According to the study of a defect (r2SCAN+rVV10, against HSE06's band edges), Sb on Te's site in Na3AlTe3 [C2/c] has a defect's formation energy in mid-gap, under the growth that favours it of 0.85 eV.